{"formula": "ordered ZnTe₀.₅S₀.₅", "sg": "No. 8", "xc": "r2SCAN", "rigidity modulus [GPa]": 30, "Young's modulus E [GPa]": 77}